DFT results

Cu6InO8 (Fm-3m, No. 225) by r²SCAN => bulk modulus 150 GPa
Ba3Sc2Te2O12 (P-6m2, No. 187) by r²SCAN => bulk modulus 96 GPa
Y3GaTe2 (C2/m) by PBEsol => bulk modulus 63 GPa
Cu2TiO3 (Pccm, No. 49) by r²SCAN => bulk modulus 124 GPa
VNi20Sn2B6 (Fm-3m) by r²SCAN => bulk modulus 235 GPa
Zr7ReB16 (P6/mmm) by r²SCAN => bulk modulus 252 GPa
Sc3Si2 (P4/mbm) by r²SCAN => bulk modulus 95 GPa
Mg5Ni3Ta4O18 (P3, No. 143) by r²SCAN+U => bulk modulus 173 GPa
CaLaRh2Al4 (P2_1/m, No. 11) by PBEsol => bulk modulus 78 GPa
BaSrNF (R3m, No. 160) by r²SCAN+rVV10 => bulk modulus 58 GPa
Mg3Ni7B2 (R-3m, No. 166) by r²SCAN => bulk modulus 146 GPa
Zn23Be2S24 (Cm, No. 8) by r²SCAN => bulk modulus 75 GPa
Ca2Nd2FeNb3O14 (P2/c, No. 13) by r²SCAN+U => bulk modulus 168 GPa
YScS3 (Pnma, No. 62) by r²SCAN => bulk modulus 81 GPa
GaBAs2 (Pna21) by r²SCAN => bulk modulus 100 GPa
alpha-Al2O3 (R-3c) by PBEsol => bulk modulus 242 GPa; vs measured: bulk modulus = 257 GPa (corundum, isothermal)